Calculated properties

Mg$_{3}$TlInGa$_{3}$ (C2, no. 5)
functional: PBEsol
volume: 20.7 Å³/atom

Zr3Ir2RhAl3 (P-62m)
functional: LDA
remark: doubtful: it includes the strain energy of another functional's geometry
formation energy: -0.92 eV/atom

(11-20) InGaPSb surface (P3m1, no. 156), film 8.4 angstroms in thickness
functional: r²SCAN+D3(BJ)
ionization energy: 5.04 eV

Y$_{8}$AuGe$_{5}$ (I-4, no. 82), germanium-site arsenic (site 1 of 2), sublattice concentration 1/10
functional: HSE06
density of states within about 0.4 eV of the Fermi level: 0.418 states/eV per atom

Co3Ga2Ge2 (Immm), (100) surface, 7.8 Å film
functional: r2SCAN
theoretical band gap: 0.00 eV

In$_{3}$Ga$_{2}$P$_{4}$As (Cm, no. 8), neutral copper in an interstitial position, 30-atom supercell
functional: r2SCAN
largest shift of a host atom: 0.066 Å

(100) GdMn$_{2}$Si$_{2}$ surface (I4/mmm, no. 139), film 7.7 angstroms in thickness
functional: HSE03
theoretical band gap: 0.00 eV

RuAsP (P2/m, no. 10), arsenic-site antimony, sublattice concentration 1/8
functional: HSE06
theoretical widest gap near the Fermi level: 0.589 eV
theoretical gap between filled and empty levels: 0.589 eV
expt.: undoped RuAsP (phase not stated): optical gap = 0.8 eV (298 K, approximate, sintered powder, diffuse reflectance)